| Crystal | Space group | Case | Method | Remark | Result |
|---|---|---|---|---|---|
| CMoNZr | P3m1, no. 156 | (11-20) face, 9.0 Å slab | DFT-LDA | - | work function φ 4.00 eV |
| As2CaPd2 | - | (100) film, ~9 Å thick, indexed on the ordered crystal's axes | DFT (PBE) | doubtful | mean density of states in a window of roughly ±0.2 eV centred on EF 0.427 states/eV per atom |
| In2AlP2As | P3m1 | Zn substituting for Al, under +1.5% of biaxial strain in the (0001) plane (on the ordered crystal's own axes), 1 in 4 | PET-OMat-S (machine-learned potential) | - | substitution energy E_sub 0.96 eV |
| BaNiS2 | P4/nmm, no. 129 | (100) face, 6.6 Å slab | DFT (PBE) | - | γ_surf 0.62 J/m2 |
| cubic K3Sb | Fm-3m | (110) surface, 11.6 Å film | MACE-MPA-0 (machine-learned potential) | - | γ_surf 0.21 J/m2 |
| GeSi5 | I-4m2, no. 119 | (100) face, 3.9 Å layer with hydrogen surface passivation | HSE06@PBE | - | E_vac − E_CBM 2.59 eV |
| AuCuSn2 | P-3m1, no. 164 | (10-10) face, 11.0 Å slab | PBE+D3 | doubtful: it includes the strain energy of another functional's geometry | γ_surf 1.03 J/m2 |
| ordered Na0.5Li0.5CuO2 | P-1, no. 2 | - | DFT (PBE) | - | density 4.146 g/cm^3; average nearest-neighbor distance 1.950 angstrom; a-axis length 3.442 angstrom; length of lattice vector b 5.184 angstrom; unit cell dimension c 5.301 angstrom; mean bond length at the Na site for 6-fold coordination 2.329 angstrom |
| Sn4S6TeSe | Cm | - | HSE06@PBE | - | calculated energy band gap 0.78 eV |
| ordered Ge0.25Si0.75 | P-4m2, no. 115 | gallium atom occupying a germanium lattice site (Ga_Ge), 1 in every 8 substituted | DFT (PBEsol) | doubtful | ⟨dNN⟩ (dopant site, 4-fold coordination) 2.399 angstrom |
| AsGa6P3Sb2 | P1, no. 1 | - | PET-OMat-S (machine-learned potential) | - | volume per atom 24.1 Å³ per atom |
| AgAl2Cu | - | (110) film, ≈8 Å thick, Ag → Pd substitution at the outermost Ag sites | DFT-LDA | - | average nearest-neighbor distance 2.518 angstrom; out-of-plane distance between the outermost atoms 6.196 angstrom; distance from a substituent to the closest unsubstituted atom of the slab 2.485 angstrom |
| LaLuO3 | P-3m1, no. 164 | neutral oxygen vacancy (V_O) (12-fold site), 30-atom host supercell | DFT (PBEsol) | - | average outward relaxation of the first-neighbor shell around the defect 0.021 angstrom; largest displacement of a host atom 0.069 angstrom |
| CHfK4S6 | Imm2, no. 44 | (010) face, 11.3 Å slab | rSCAN | - | ionization energy 5.15 eV |
| AsGa3N2 | Cmc2_1, no. 36 | (110) face, 10.3 Å slab | HSE03 | - | calculated lowest direct bandgap 2.184 eV |
| ordered CdS0.5Te0.25Se0.25 | Pm, no. 6 | - | r2SCAN meta-GGA | - | shear modulus (VRH average) 15.87 GPa; polycrystalline Young's modulus (Hill) 43.25 GPa; mixing energy relative to Cd2SSe and Cd2STe in the Pmn21 structure 4.239 meV per atom; Poisson's ratio νH in the Hill approximation 0.362; aggregate compressional wave velocity VP 3.745 km/s; shear sound speed (polycrystalline) 1.740 km/s |